Simulation summary

According to B3LYP-D4/C-PCM with no outer waters, the [Fe(C6H15NO3)(H2O)5]3+ cation in aqueous media (octahedral, sextet, ligand bound by 1 alcohol O, protonated at alcohol O ×2 and amine N; ligand, in any protonation state: triethanolamine) has a d(Fe–O, ligand alcohol) of 1.815 Å, a min. Fe–water bond length of 2.040 Å and a longest Fe–OH2 bond length of 2.163 Å.